Calculations on Ti₃GeN₂ (space group P6₃/mmc, hexagonal) with MACE-MPA-0 (machine-learned potential) yield a lowest optical phonon at the zone centre (negative if imaginary) of 80.11 cm⁻¹.